{"formula": "Si–O bond cleavage in Si(OH)3-OTi(OH)3 (titanium silicate cluster model) by OH⁻ in aqueous solution", "case": "associative pathway, 3 additional explicit waters, etchant concentration 1 mol/L", "xc": "r2SCAN-D4/SMD//B3LYP-D4", "remark": "this method missed its lab check; the metal has fewer neighbors than in many solids, so may react far more easily than its film; the metal may hold too few waters; forms with a further bridge, which can be much lower, were left out", "Gibbs free energy of activation ΔG‡ at 25 °C for the greatest climb from the reactants or any previously reached minimum [kJ mol⁻¹]": 65.6, "log10 of the Eyring rate constant per bond (s⁻¹) at 25 °C and 1 M etchant": 1.3}
{"formula": "near-interface Si dangling bond with two O and one Si back-bonds at SiO2 on Si(001) (model 2)", "case": "0.9 Å into the amorphous SiO2 from interface 1, total charge 0, reaction: Si-F + H2O → Si-OH + HF", "xc": "r2SCAN meta-GGA", "remark": "one path at one site in one model; the products have a lower arrangement; only H's modes are counted, with one too many at the saddle; not checked against measurements", "ZPE correction to the forward barrier (H) [eV]": -0.022, "change in forward barrier height due to zero-point energy, deuterated [eV]": -0.016, "zero-point correction to the reverse barrier with hydrogen [eV]": -0.008, "ZPE(transition state) − ZPE(final state) for deuterium [eV]": -0.006, "zero-point energy contribution to ΔE of reaction, with hydrogen [eV]": -0.015, "reaction-energy shift from zero-point motion for ²H [eV]": -0.010}
{"formula": "gas-phase conversion of Ti(OH)Br3 to Ti(OH)2Br2 via protonolysis by H2O with release of HBr", "xc": "ωB97X-D3(BJ)", "distance between the newly bonded Ti and O atoms in the first product [Å]": 1.77, "Ti–O Mayer bond order in the first product (new bond)": 1.17, "q_Ti (Hirshfeld, product 1) [e]": 0.52, "H-Br bond length in the second product (bond formed by the reaction) [Å]": 1.42, "Mayer bond index for the H-Br bond formed in the second product": 0.99}
{"formula": "adsorbate-free Mo(110)", "case": "band of the bend of CH bonded to two C and Mo (mixed with the bend of CH bonded to two C and two Mo; the 2nd highest in wavenumber of 6 such; one mode per cell) at the reacting site after the step aniline → NHPh* + H* (aniline dissociates at a bond to H), simulation cell of 1.1 nm²", "xc": "rev-vdW-DF2", "remark": "such values missed their lab check in r2SCAN+rVV10; the product may have lower forms", "harmonic vibrational frequency [cm-1]": 1228}
{"formula": "Ti2AlN", "sg": "P63/mmc", "case": "interstitial Re", "xc": "RPBE on r2SCAN geometries", "remark": "not checked against measurements", "dissolution energy of Re, referenced to bulk Re [eV]": 2.69}
{"formula": "non-crystalline In–Ga–Zn oxide with [In]:[Ga]:[Zn] = 3:2:1", "case": "O atom (bonded to 1 In, 1 Ga and 1 Zn; 3.52 Å from the defect) at an O vacancy holding one H (charge +1; as H on metal; the missing O was bonded to 3 In; nearest metals In at 2.0 Å, In at 2.5 Å, In at 3.2 Å, In at 3.3 Å and Ga at 3.5 Å)", "xc": "r2SCAN meta-GGA", "remark": "not checked against measurements; a learned potential made the glass; without the cell's charged background, about 0.2 eV higher per unit of positive charge; with the core hole its sign may differ", "O 1s BE shift (initial state only) vs. mean O BE of the defect-free film [eV]": -0.01, "O 1s binding energy shift without final-state effects, relative to the same atom in the absence of the defect [eV]": 0.10}
{"formula": "Ru(0001), with a quarter layer of O in hcp hollows (2×2)", "case": "surface Ru atom (bonded to 9 Ru, and to Cl of the adsorbate; 1.2 Å below the adsorbate-free surface's top heavy atom; one of 3 alike) beside the adsorbed product of the step Si2Cl6 → SiCl3* + SiCl3* (SiCl3 = trichlorosilyl), coverage 0.99 per nm²", "xc": "RPBE ΔSCF on r2SCAN+rVV10 geometries", "remark": "its lab check passed, but had no case like this; the product may have lower forms", "BE(Ru 3d5/2) relative to the Fermi edge with single-line experimental calibration [eV]": 279.67, "binding energy offset of the ruthenium 3d5/2 photoemission peak from the substrate's own peak [eV]": -0.32}
{"formula": "a free-standing (0001) film of 6 cation layers cut from wurtzite (P63mc) ZnO", "case": "2×2 cell, with 4 × (NH2⁻ added on the positive face and H⁺ added on the negative face) per 36 Å² cell", "xc": "r2SCAN on r2SCAN+rVV10 geometries", "remark": "not checked against measurements; includes the effect of the field from its faces' net charge", "slab energy in excess of the bulk crystal and free NH3 at 0 K, divided by the total area of both surfaces [J m⁻²]": 1.082, "relative energy (bulk P63mc wurtzite plus free NH3 at 0 K set to zero) [meV per cation]": 203.6}
{"formula": "amorphous SiO2 surface bearing 4.1 OH per square nanometer", "case": "etch step (*O)2SiF2 + H(g) → (*O)SiHF2 + *O• (H• breaking the Si-O back bond, from the Si side; once the site has reacted with 1 HF), site with one Si initially coordinated to two F (1.57, 1.58 Å) and two O (1.60, 1.61 Å), cleavage of its 1.61 Å bond, 1.45 nm² surface cell", "xc": "r2SCAN+rVV10", "remark": "one patch of a glass that a learned potential made; one site of one small amorphous model; the surface is metastable, as it has a lower form", "vibrational zero-point correction to ΔE_ads of the unreacted molecule [eV]": 0.05}
{"formula": "amorphous phase of Ti36W24N40", "case": "rapidly cooled from the liquid state", "xc": "DFT (PBEsol)", "remark": "its elements have begun to separate, so it may depend on the cell's size; a learned potential made the glass", "characteristic distance from W to its nearest W neighbour [Å]": 2.61, "typical W→Ti NN distance [Å]": 2.74, "typical W→N NN distance [Å]": 2.04, "characteristic distance from Ti to its nearest Ti neighbour [Å]": 2.78, "typical Ti→N NN distance [Å]": 1.99, "characteristic distance from N to its nearest N neighbour [Å]": 2.69}
{"formula": "gas-phase dissociation Mg(NHMe)(NEtMe) → Mg(NEtMe) + NHMe", "xc": "CCSD(T)//ωB97X-D3(BJ)", "remark": "not checked against measurements", "bond dissociation energy D_0 [eV]": 3.27}
{"formula": "Al3Nb", "sg": "I4/mmm, tetragonal", "case": "nearest-neighbor Va_{Nb}–N_{i} pair, Strukturbericht D0_22", "xc": "r2SCAN + defect scattering theory", "remark": "not checked against measurements; only the initial slope, as a whole at.% may add far less", "orientationally averaged specific residual resistivity (dilute limit) [μΩ cm per at.%]": 134, "dρ_0,a/dc (c → 0) [μΩ cm per at.%]": 160, "dilute-limit defect resistivity per at.% for current along c [μΩ cm per at.%]": 83.1}